Calculations on UNiGa5 in P4/mmm with r²SCAN yield a DOS at the Fermi level (SOC included) of 0.47 per eV per atom.